Calculated properties

aqueous-phase oxidation of Ga(OH)2(H2O)-AsH2 (a model cluster for GaAs) with H2O2 at the Ga-As bond, 3 further explicit waters, etchant at 1 mol/L, multistep oxidation by ωB97M-V/SMD//B3LYP-D4 (remark: this method missed its lab check; B3LYP-D4 and ωB97M-V disagree, so the saddle may be misplaced; probably too high, as this functional overestimates saddles with a long O-O bond; the metal has fewer neighbors than in many solids, so may react far more easily than its film; the metal may hold too few waters; ωB97M-V's barriers on metals are below measured ones) → log₁₀(k_TST/s⁻¹) per bond (25 °C, [etchant] = 1 M) -8.3
BAs (space group F-43m) doped with C to 1.1×10²¹ cm⁻³ (3.12% substitution of As), periodic array of neutral dopants, at the undoped r2SCAN lattice, no spin-orbit coupling by TASK on r2SCAN geometries (remark: not checked against measurements) → no. of itinerant holes per dopant atom 1
GaAs (F-43m) with Al replacing 3.12% of the Ga atoms (6.9×10²⁰ cm⁻³), periodic array of neutral dopants, at the undoped r2SCAN lattice, no spin-orbit coupling by HSE06 on r2SCAN geometries (remark: this method missed its lab check) → computed doped-minus-undoped band gap difference using the host-like band edges 0.041 eV
wurtzite gallium(III) nitride (space group P63mc, #186), cadmium-vacancy pair (Cd_Ga–v_Ga), net spin 2 μB at charge 0 and 3 μB at charge -1, in a metastable form at charge 0 by DD-r2SCAN (remark: the same atoms are lower as another defect; may be a broken-symmetry spin state; the spin is unsure) → acceptor level (0/-1) above Ev 1.36 eV, acceptor level (0/-1) below Ec 2.33 eV
Si diffusion along the coincident-site W(110)/TiN(111) heterointerface (N-terminated TiN), matched at 14:13 surface cells, rotated by 0.8°, TiN strained by 0.8% and -2.2% by DFT-PBEsol (remark: the same calculation in r2SCAN missed its lab check; an idealized interface) → ΔE_seg (reference: most stable solute site in bulk W, negative = segregation favored) -0.39 eV
beta-gallium(III) oxide (space group C2/m, #12), substitutional calcium on the gallium site, charge 0, spin 1/2, on the Ga site with 6 O at a mean 2.00 Å, about C1 symmetry, nucleus: Ga with 6 O at 1.94 to 2.08 Å, 4.41 Å from the atom with the most spin by PBEsol on HSE06 geometries (remark: the isotropic part lacks core polarization) → isotropic hyperfine parameter a(⁶⁹Ga) -10.1 MHz, b(⁶⁹Ga) (axial hf term, A∥ = a + 2b) 0.72 MHz
gas-phase ion-pair formation e⁻ + Ge(iPr)Cl3 → GeCl3⁻ + iPr⁺ + e⁻ by CCSD(T)//ωB97X-D3(BJ) (remark: not checked against measurements) → thermodynamic threshold energy at 0 K 6.86 eV
non-crystalline In–Ga–Zn oxide with [In]:[Ga]:[Zn] = 2:1:2, Zn atom (bonded to 4 O; 2.61 Å from the defect) at an O vacancy holding one H (charge +1; as H on metal; the missing O was bonded to 2 In and 1 Zn; nearest metals In at 2.1 Å, Zn at 2.5 Å, Zn at 2.6 Å, In at 2.7 Å and Zn at 3.2 Å) by LAK on r2SCAN geometries (remark: such values missed their lab check; a learned potential made the glass) → electric quadrupole interaction constant C_Q(⁶⁷Zn) -17.9 MHz
Sn5 cluster adsorbed on clean TaC(100), lowest heaped or upright form by r2SCAN+rVV10 → r_min(Sn-Sn) within the cluster 2.87 Å, minimum distance to surface C atoms 2.26 Å, net Bader charge of the cluster 0.37 e, Hirshfeld-partitioned net spin moment on the supported cluster 0.0 μ_B, energy to detach the cluster from the support with its shape held frozen (positive if bound) 9.24 eV
N3≡Ga• + OH near the polar-face Si3N4/GaN interface, 0.6 Å into the GaN from interface 1, the Ga face, (0001), of GaN against Si3N4 by HISS (remark: one site in one model; the defect moves or rebonds away from this site; the site was built around H, so may be tight; a lower structure may be missing; the passivant also bonds to other atoms; its depth differs with its charge; not checked against measurements) → OH binding energy (positive = bound), free-radical reference, Fermi level at the bottom of the GaN conduction band 4.14 eV
BaTiO3 (perovskite, 8 f.u. cell, 4 Pb in place of Ba), one quasi-random cell, stress-free, space group P42mc, pseudocubic axes a ≤ b ≤ c by r2SCAN+rVV10 (remark: not checked against measurements; includes local shifts around the defects) → mean polar displacement Δ_Ti along a 0.000 Å, average polar shift of Ti in the b direction 0.000 Å, mean Ti polar displacement along the c axis 0.250 Å
H_ad–Sn_W complex, free-standing 2H-phase WS2 single layer by r2SCAN+rVV10 (remark: the same atoms are lower as another defect; such values missed their lab check) → donor level (+1/0) above Ev 0.20 eV, donor level (+1/0) below Ec 1.78 eV, (+1/0) charge transition level relative to the vacuum level -5.76 eV, acceptor level (0/-1) above Ev 1.03 eV, acceptor level (0/-1) below Ec 0.94 eV, (0/-1) charge transition level relative to the vacuum level -4.92 eV
monoclinic hafnia (space group P21/c, #14), nitrogen-nitrogen pair (N_O–N_O), on the O site with 3 Hf neighbours at a mean 2.08 Å and the O site with 3 Hf neighbours at a mean 2.08 Å, net spin 2 μB at charge +2 and 1 μB at charge +1 by DFT-HSE06 (remark: the spin is unsure) → double donor level (+2/+1) above Ev 2.52 eV, double donor level (+2/+1) below Ec 3.20 eV
gas-phase dissociation CrO2(OH)(OtBu)⁺ → CrO2(OH)⁺ + OtBu by ωB97M-V//ωB97X-D3(BJ) (remark: not checked against measurements; the double hybrid and the other functionals disagree; the ion is at best metastable) → D(0 K) 3.64 eV
non-crystalline In–Ga–Zn oxide with [In]:[Ga]:[Zn] = 1:3:2, O atom (bonded to 1 In, 1 Ga and 1 Zn; 3.28 Å from the defect) at an O vacancy (charge +2; the missing O was bonded to 1 In, 1 Ga and 2 Zn; nearest metals Ga at 1.9 Å, Zn at 2.3 Å, Zn at 2.3 Å, In at 2.8 Å and Zn at 3.4 Å) by LAK on r2SCAN geometries (remark: such values missed their lab check; a learned potential made the glass) → ¹⁷O QCC (C_Q) 4.59 MHz
ordered AlSb0.75As0.25 (space group P-43m, #215), substitutional tin on the antimony site, an ordered alloy by DD-RSH-CAM → closest tin–aluminum distance, charge state +1 2.66 Å, Sn displacement from the ideal lattice site, charge state +1 0.11 Å, closest tin–aluminum distance, charge state 0 2.65 Å, Sn displacement from the ideal lattice site, charge state 0 0.04 Å